With RPBE//r2SCAN+rVV10, we obtain for the reaction O-Sb(OEt)2* + Se(SiMe3)2 → O-Sb(OEt)(Se(SiMe3))* + SiMe3(OEt) (ligand swap with a co-reactant; following O-H* + Sb(OEt)3 → O-Sb(OEt)2* + EtOH; the grafted Sb is bonded to one O of the surface) on α-cristobalite SiO2(101) with 4.9 single silanols per nm² (1.63 nm² cell) (remark: not checked against measurements; includes a rearrangement after desorption) an effective energy barrier including the desorption step (largest climb from any state to any later state) of 1.48 eV.

With r2SCAN on r2SCAN+rVV10 geometries, we obtain for a C atom (bonded to 3 H and N; one of 2 alike) of intact adsorbed SiMe3(NMe2) on Pt(111) (clean surface) (coverage 0.94 per nm²) a ground-state Bader charge of C of 0.25 e, a Q_Bader of C (final state, incl. core-hole charge) of -0.81 e and a screening electrons gained by the adsorbate with the core hole (Bader count, which overstates charge transfer) of 0.42.

Calculations on an O atom (neighbours Ga at 1.91 Å (which has 5 O), In at 2.08 Å (5 O), In at 2.12 Å (6 O)) in amorphous phase of In-Ga-Zn-O with 3:2:1 cation stoichiometry (defect-free, quenched sample 3, 1 eV broadening, energy scale calibrated to ZnO's measured peak) with LAK with a full core hole on r2SCAN geometries (remark: not checked against measurements; a learned potential made the glass) yield a X-ray absorption cross-section σ at O K-edge peak 1 of 3 of 1.12 Mb, a σ_peak (O K-edge, 2nd of 3 peaks) of 0.71 Mb and a σ_peak (O K-edge XAS, peak 3 of 3) of 0.38 Mb.

Calculations on the band of the antisymmetric C-H stretch of CH3 bonded to Ga (2 modes per cell) at the reacting site after the step GaMe3 → GaMe2* + Me* on Mo(110) (clean) (1.1 nm² cell) with GGA-PBEsol (remark: not checked against measurements; the product may have lower forms) yield an IIR per cell (E ⊥ surface) of 0.1 km/mol.

Calculations on the acid dissociation [Cd(SO₄)(H₂O)₅] ⇌ [Cd(SO₄)(OH)(H₂O)₃]⁻ + H₂O + H⁺ in aqueous solution (ligand, in any protonation state: sulfate) with LC-ωPBE-D3(BJ)/SMD//B3LYP-D4 with no outer waters and a literature proton hydration energy (remark: the same calculation in ωB97M-V/SMD missed its lab check; the method's mean absolute error on like measurements is 4.1 log units) yield a negative base-10 logarithm of the acid dissociation constant at 25 °C of 12.5.

With r2SCAN on r2SCAN+rVV10 geometries, we obtain for one triplet O2 molecule in amorphous Hf2Si2O5N2 (at one cell's lowest site, centred 2.63 Å from the nearest atom of the undisturbed glass, closest contact O to O 2.66 Å) (remark: not checked against measurements; a learned potential made the glass; the search can miss sites where the gas takes an electron or reacts) a ΔE_sol (free gas → dissolved state, negative if exothermic) of 0.22 eV.

With GGA-PBEsol, we obtain for Re_4 cluster adsorbed on Cu(100) (lowest form found, unreacted with the surface) (remark: the same calculation in r2SCAN+rVV10 missed its lab check) an energy gain per atom on clustering of isolated adatoms (positive if clustering is favourable) of 2.59 eV, a single-atom removal energy, referenced to an isolated adatom on the surface of 4.75 eV, an energy per metal atom referenced to the bulk phase of the metal of 2.24 eV, a per-atom atomisation energy of the adsorbed cluster into gas-phase atoms, leaving the clean slab of 6.55 eV and a binding energy relative to separate adsorbed clusters of 2 and 2 atoms (positive if bound) of 4.06 eV.

With r2SCAN+rVV10, we obtain for non-polar orthorhombic (Pbcn) HfO2 with Sn on 6.25% of the cation sites (clamped to the polar phase's (001) plane at +2% biaxial strain, in its own lowest orientation, one quasi-random Hf30Sn2O64 cell) (remark: not checked against measurements) a relative energy with respect to the ferroelectric Pca2_1 film of 105.3 meV per formula unit.

With TASK on r2SCAN geometries, we obtain for Ce_Sr-doped cubic SrTiO₃ (Pm-3m) at 6.25% Sr-site occupancy (1.0×10^21 cm^-3) (periodic array of neutral dopants, at the undoped r2SCAN lattice, no spin-orbit coupling) (remark: not checked against measurements; forms that distort the whole host were lower) a spin magnetic moment per dopant atom of 0.93 Bohr magnetons, a μ(Ce) of 0.90 Bohr magnetons and a moment carried by the atoms neighbouring cerium of -0.04 Bohr magnetons.

Calculations on Ca dissolved in copper dialuminide (space group I4/mcm, #140) (rich limits set by the pure elements or spontaneous vacancies, ignoring other compounds) with RPBE on r2SCAN geometries (remark: the same calculation in r2SCAN missed its lab check; this route is in doubt) yield an activation energy for Al-vacancy-mediated diffusion at equilibrium under Cu-rich conditions, referenced to the most stable site of 1.51 eV and a Q (V_Al mechanism, equilibrium, Al-rich, from the most stable site) of 1.74 eV.

With r²SCAN, we obtain for a Ga atom (bonded to 5 O; 2.65 Å from the defect) at an O vacancy with one H 2.4 Å away (charge -1; as H on metal; the missing O was bonded to 4 Ga; the metals nearest to the vacant site are Ga at 1.2 Å, Ga at 1.5 Å, Ga at 3.2 Å, Ga at 3.4 Å and Ga at 3.4 Å) in non-crystalline Ga₂O₃ (remark: not checked against measurements; a learned potential made the glass; metals trap two of the electrons; without the cell's charged background, about 0.2 eV higher per unit of positive charge; with the core hole its sign may differ) an initial-state contribution to the Ga 1s binding energy shift from the average over Ga atoms in the defect-free film of -0.03 eV and a defect-induced initial-state shift in the Ga 1s binding energy of the same atom of -0.09 eV.

With ωB97M-V/C-PCM//B3LYP-D4, we obtain for the aqueous cleavage of the In-O bond of In(OH)2(H2O)-OGa(OH)2(H2O) (a cluster model of an oxide of In, Ga, Zn or Sn, such as IGZO or ITO) by F⁻ (3 further explicit waters, etchant at 1 mol/L, a path on which the metal first binds the new group) (remark: this method missed its lab check; includes the metal's uptake of water; the metal may hold too few waters; forms with a further bridge, which can be much lower, were left out) a free energy of the pre-reaction complex with respect to the isolated reactants at 25 °C of -65.9 kJ/mol, a ΔG_TS1 relative to the sum of the isolated reactants (In–F bond making, T = 25 °C) of -32.4 kJ/mol and a ΔG(separated reactants → product complex) at 25 °C of -58.2 kJ/mol.

With r2SCAN+rVV10, we obtain for Si₂Cl₆ on m-HfO₂(1̄11) bearing 2.3 singly coordinated OH, 2.3 bridging OH and 2.3 molecular H₂O per nm² (coverage 0.76 per nm², intact) (remark: at best metastable, as a reacted form is lower in r2SCAN+rVV10; a bond of the surface opens) a closest bonding distance of adsorbate Cl to surface Hf of 2.64 Å, a closest bonding distance of adsorbate Si to surface O of 1.75 Å, a length of the shortest O-H···Cl H-bond, measured from the surface H atom to the acceptor of 2.03 Å, a largest-magnitude change in Si-Cl bond length on adsorption (signed) of 0.295 Å and a largest adsorption-induced change in Si-Si bond length of 0.066 Å.

Calculations on the intermediate in the aqueous cleavage of the Si-O bond of Si(OSiH3)F2-OSiH3 (a cluster model of SiO2) by F⁻ (no further explicit waters, etchant at 1 mol/L, associative path; at this point: adduct) with ωB97M-V/SMD//B3LYP-D4 yield a Si-O Wiberg bond order (bond to the leaving group) of 0.68, an IAO charge on the central Si atom of 1.99 e and an IAO charge q(O) of the leaving atom of -1.03 e.

Calculations on the reaction O-SiH(NMe2)2* + H2O → O-SiH(NMe2)(OH)* + HNMe2 (co-reactant's ligand exchange; following O-H* + SiH(NMe2)3 → O-SiH(NMe2)2* + HNMe2; the grafted Si is bonded to one O of the surface) on hydroxylated α-Al₂O₃(0001) surface bearing 15.3 bridging OH per nm² (1.37 nm² cell) with HSE06-D3(BJ)//r2SCAN+rVV10 yield a calculated band gap of the thin slab before the reaction step (surface states included) of 4.94 eV, a top of the slab's occupied states referenced to vacuum before the step of -5.63 eV, an energy of the slab's lowest unoccupied state relative to the vacuum level before reaction of -0.69 eV, a calculated gap between the highest occupied and lowest unoccupied levels of the thin slab at the transition state (surface states included) of 4.95 eV, a calculated post-reaction bandgap of the thin slab with surface states included and any volatile product desorbed of 5.32 eV and an ε_HOMO of the product slab relative to the vacuum level after removal of any volatile product of -6.15 eV.

With r2SCAN+rVV10, we obtain for Ge(100) slab with S surface coverage of 9.4 atoms per square nanometre, built from the bare p(2×2) surface with buckled dimers (1.28 nm² cell) (remark: a rebuilt layer, which a real surface needn't reach; from a provisional projection) a mean ICOHP in the starting surface of the germanium–germanium back bonds that remain intact, surface Ge subsequently bonded to 1 added S of -4.76 eV and an ICOHP_avg,after of retained Ge–Ge back bonds for surface Ge coordinated by 1 added S of -5.01 eV.

Calculations on a Si vacancy near the HfO₂/Si(001) interface (8.5 Å into the Si from interface 2, the lower (001) face of Si against HfO2, at a site bonded to 4 Si) with HSE (remark: one site in one model; a nearby site is lower; a lower state of another sort isn't counted; this method missed its lab check) yield a vertical trap level ET − EV(Si) for charge +1 → 0 of 0.42 eV, an E_relax after vertical transition (+1 → 0) of 0.30 eV and a configuration-coordinate difference ΔQ between the +1 and 0 charge states of 6.5 amu^½ Å.

With ωB97M-V/SMD//B3LYP-D4, we obtain for Ti-O bond scission in TiF₃-OSi(OH)₃ (Ti silicate cluster model) by H₂O₂ in water without O-O bond cleavage (3 further explicit waters, etchant at 1 mol/L, a path on which the metal first binds the new group) (remark: this method missed its lab check; includes the metal's uptake of water; the metal may hold too few waters; forms with a further bridge, which can be much lower, were left out) a free energy of the pre-reaction complex with respect to the isolated reactants at 25 °C of -35.7 kJ/mol, a ΔG_TS1 relative to the sum of the isolated reactants (Ti–O bond making, T = 25 °C) of -5.6 kJ/mol, a Gibbs free energy at 25 °C of intermediate Int1 (after the metal binds a new ligand other than water, before bond cleavage) referenced to the infinitely separated reactants of -32.2 kJ/mol, a relative Gibbs energy ΔG of INT2 (bond uncleaved, incoming non-water group bound to the metal, 25 °C, separated reactants as zero) of -1.9 kJ/mol, a ΔG of INT3 vs. separated reactants (bond intact, new ligand other than H2O on the metal, 25 °C) of -30.5 kJ/mol and a free energy of intermediate INT4 relative to the separated reactants, unbroken bond and a new non-water ligand bound to the metal, 25 °C of -17.0 kJ/mol.

Calculations on molybdenum incorporated on the aluminum sublattice at the Σ5 (210) symmetric tilt grain boundary about [001] in CsCl-type RuAl (0.84 solute atoms per nm²) with r²SCAN (remark: the solute's site lies off the boundary plane) yield a minimum Mo–Ru separation of 2.55 Å, a minimum Mo–Al separation of 2.86 Å and a normal expansion relative to the clean grain boundary of 0.02 Å.

With LDA, we obtain for the Ruddlesden-Popper phase Sr₄Ti₃O₁₀ with 2 Ba substituted for Sr in a cell of 2 formula units (lowest arrangement found, stress-free, space group I4mm, the ideal Ruddlesden-Popper cell's axes a ≤ b) (remark: not checked against measurements) a lattice constant a of 3.880 Å, a unit-cell edge length b of 3.880 Å, a c-axis lattice constant of 27.894 Å, a V/Z of 209.94 Å3 and a mean octahedron–anion–octahedron bond angle of 178.8 °.

With RPBE//rev-vdW-DF2, we obtain for the reaction HfCpCl3* → HfCpCl2* + Cl* on Si-terminated HfSi(210) (axes b < c < a) (remark: this method puts whole depositions too far uphill) an energy of reaction with all species adsorbed separately of -0.62 eV.

Calculations on a Zn atom (bonded to 4 O; 3.34 Å from the defect) at interstitial H (charge -1; as H on metal; nearest metals In at 1.8 Å, Zn at 1.9 Å, Zn at 2.1 Å, In at 2.9 Å and In at 2.9 Å) in amorphous ternary oxide containing indium and zinc in a mole ratio of 1 to 2 with LAK on r2SCAN geometries (remark: such values missed their lab check; a learned potential made the glass; usually not the lowest form at this charge; the sign means little, as η is near 1) yield a ⁶⁷Zn quadrupole coupling constant (C_Q) of 13.7 MHz.

With r²SCAN, we obtain for CoSi (space group P213) (B20 structure, in shear on (001) along [110], other stresses relaxed) a ρv² of the slowest elastic wave under 21% shear strain of 48.5 GPa.

Calculations on the reaction Ru(CH3)Cp(CO)2* + H* → Ru(CH3)(CO)2* + CpH* on Ru(0001) precovered with 10.1 H per nm² (1.59 nm² cell) with RPBE//rev-vdW-DF2 (remark: the layer rearranges into a higher form than its reference, and a lower one may exist; the search may have missed a lower arrangement of the layer; the path may rise further; only an estimate, as no saddle converged) yield an Ea relative to separately adsorbed reactants of 2.75 eV.

Calculations on the gas-phase dissociation SnMe3(OSiH3) → SnMe2(OSiH3) + CH3 with CCSD(T)//ωB97X-D3(BJ) (remark: not checked against measurements) yield a D_0 of 2.99 eV.

With LAK on r2SCAN geometries, we obtain for an O atom (of a hydroxyl; neighbours In at 2.18 Å (which has 5 O), In at 2.18 Å (6 O); H at 0.968 Å; 0.97 Å from the defect) at interstitial H (charge -1; as a hydroxyl; nearest metals In at 2.5 Å, In at 2.6 Å, In at 2.7 Å, Ga at 2.8 Å and Ga at 3.1 Å) in amorphous ternary oxide containing indium and gallium in a mole ratio of 2 to 1 (remark: such values missed their lab check; a learned potential made the glass; metals trap two of the electrons, and in HSE06 such forms are almost never as stable as charge +1; includes a lasting rearrangement of the glass; the sign means little, as η is near 1) a nuclear quadrupole coupling constant C_Q of ¹⁷O of 6.80 MHz and an electric-field-gradient (EFG) asymmetry η of 0.97.

Calculations on a 2-atom Mn cluster on W(110), with half a layer of O in threefold hollows (2×1) (lowest form found, including any reaction with the surface) with GGA-PBEsol (remark: the same calculation in r2SCAN+rVV10 missed its lab check; it reacts with the surface, and a lower structure may well be missing) yield an energy gain per atom on clustering of isolated adatoms (positive if clustering is favourable) of 0.12 eV and a per-atom atomisation energy of the adsorbed cluster into gas-phase atoms, leaving the clean slab of 3.24 eV.

With r²SCAN, we obtain for an O atom (bonded to 3 Ga; 3.05 Å from the defect) at an O vacancy with one H 2.0 Å away (charge -1; as H on metal; the missing O was bonded to 2 Ga and 2 Zn; the metals nearest to the vacant site are Ga at 1.5 Å, Zn at 1.6 Å, Ga at 2.0 Å, Zn at 2.7 Å and Zn at 2.8 Å) in amorphous ternary oxide containing gallium and zinc in a mole ratio of 2 to 1 (remark: such values missed their lab check; a learned potential made the glass; metals trap two of the electrons) a nuclear quadrupole coupling constant C_Q of ¹⁷O of 5.83 MHz and an electric-field-gradient (EFG) asymmetry η of 0.29.

Calculations on an O atom (bonded to 3 Ga; 3.60 Å from the defect) at an O vacancy with one H 4.0 Å away (charge +1; as H on metal; the missing O was bonded to 3 Ga; the metals nearest to the vacant site are Ga at 1.7 Å, Ga at 2.1 Å, Ga at 2.4 Å, Ga at 3.0 Å and Ga at 3.4 Å) in amorphous ternary oxide containing gallium and zinc in a mole ratio of 5 to 1 with r²SCAN (remark: such values missed their lab check; a learned potential made the glass; includes a lasting rearrangement of the glass) yield a nuclear quadrupole coupling constant C_Q of ¹⁷O of 5.47 MHz and an electric-field-gradient (EFG) asymmetry η of 0.28.

Calculations on an ordered monolayer of the alcohol C10H5F17O (R-OH → RO* + H*, R = 1H,1H,2H,2H-perfluorodecyl, H* on a surface anion) on bare ZnO(101̄0) in the wurtzite structure with rev-vdW-DF2 (remark: not checked against measurements; a small difference, which magnifies errors; at one density or more, protons moved, so the layer isn't quite the equation's product) yield a reaction energy per additional molecule as coverage goes from 1.99 to 2.39 nm⁻² (negative if favourable) of -1.5 eV and a reaction energy per additional molecule as coverage goes from 2.39 to 2.98 nm⁻² (negative if favourable) of -2.0 eV.

With BEEF-vdW on rev-vdW-DF2 geometries, we obtain for an ordered monolayer of the carboxylic acid C13H26O2 (R-COOH → RCOO* + ½ H2, R = dodecyl) on bare CoSi2(111), ending in a Si-Co-Si trilayer (5.47 molecules per nm², 2 per cell) (remark: this kind of calculation missed its lab check; such changes were mostly too negative; includes a rearrangement of the surface) a coating-induced work function change of -1.88 eV.

Calculations on AlCl₃* dissociation to AlCl₂* + Cl* on the Al/Ni termination of NiAl(110), EtCp-precovered at 3.0 nm⁻² (1.64 nm² cell) with rev-vdW-DF2 (remark: this method missed its lab check on clean surfaces' barriers; any barrier to entering the layer is left out) yield a transition-state level on the energy profile, with the gas-phase reactant as zero of -0.90 eV.